Computed values

hexagonal CuTlO2 (P63/mmc), +3% biaxial strain in the (0001) plane; DFT-PBEsol; cell volume per atom: 15.9 Å^3/atom
Nb3Mo2Cu2 (R3m); DFT-PBEsol; cell volume per atom: 15.6 Å^3/atom